Simulation summary

When gaseous TeH(tBu) (name: (tert-butyl)hydridotellurium) is calculated with ωB97M-V//ωB97X-D3(BJ), the weight of Te-centered 5p orbitals in the vertical-ionization hole orbital is 97 % and the RMS radius of the vertically ionized orbital is 1.6 angstrom.

When diffusion of interstitial nitrogen in Pd2Si in P-62m, hexagonal is calculated with PBEsol on rescaled r²SCAN geometries (remark: not checked against measurements), the migration energy E_m along [001] excluding zero-point energy is 1.11 eV and the activation energy for migration parallel to [001] including r2SCAN zero-point energy is 1.12 eV.

We ran B2GP-PLYP-D3(BJ)//ωB97X-D3(BJ) on dissociative ionization of gaseous CHF2CN to CHF2⁺ + CN + 2e⁻ by electron impact (parent molecule: difluoroacetonitrile) (remark: this method's mean absolute error is over its lab check's limit) and found that its thermochemical threshold at 0 K is 13.61 eV.

When the reaction CH3CH2NHCH3* → CH3CHNHCH3* + H* on Ir(111) is calculated with rev-vdW-DF2 (remark: not checked against measurements), the reaction energy relative to isolated adsorbed species, without coadsorbate interactions is -0.35 eV.

We ran B3LYP-D4/C-PCM on the second intermediate in the aqueous cleavage of the Si-O bond of Si(OSi(OH)3)F2-OSi(OH)3 (a cluster model of SiO2) by water (3 further explicit waters, in pure water, associative path; at this point: adduct) and found that its internuclear distance of the scissile Si–O bond to the leaving group is 1.674 angstrom.

We ran ωB97X-D3(BJ) on the gas-phase reaction SiCl3(CH2CH2CH3) + SiF(OSiH3)3 → SiFCl2(CH2CH2CH3) + SiCl(OSiH3)3 (second reactant: a molecular model of a fluoride; surface modeled: silica) and found that its molar reaction entropy Δ_rS at T = 298 K and p = 1 bar is 25.1 J/(mol K) and its ΔZPE_rxn is -1.1 kJ/mol.

When a Zn atom (neighbours O at 1.93, 1.96 and 1.97 Å; H at 1.80 Å; nearest metal Zn at 2.88 Å; 1.8 Å from the defect) at an O vacancy holding two H (charge +1; as two H on metals; the missing O was bonded to 1 In and 3 Zn; nearest metals Zn at 1.8 Å, Zn at 1.9 Å, Zn at 2.1 Å, In at 2.6 Å and Ga at 3.2 Å) in amorphous In-Ga-Zn oxide (In:Ga:Zn = 1:1:4) is calculated with LAK on r²SCAN geometries (remark: a learned potential made the glass; this form is never the stable one in HSE06), the s contribution to the local spin moment in the PAW sphere is 0.004 electrons, the p-orbital spin population in the atom's PAW sphere is 0.015 electrons and the atomic d spin population ρ_d within the PAW radius is 0.017 electrons.

When the reaction IrCp(CO)2(g) + 4 AlH(CH3)2(g) → IrAl(s) + AlCp(g) + 2 Al(CH3)3(g) + 2 CO(g) + H2(g) + 2 CH4(g) is calculated with optB88-vdW//rev-vdW-DF2 (remark: this method missed its lab check, putting depositions too far uphill), the reaction energy (electronic) is -2.97 eV, the free energy change of the reaction at 200 °C, 1 bar of each gas is -4.17 eV, the free energy change of the reaction at 300 °C, 1 bar of each gas is -4.45 eV and the free energy change of the reaction at 400 °C, 1 bar of each gas is -4.71 eV.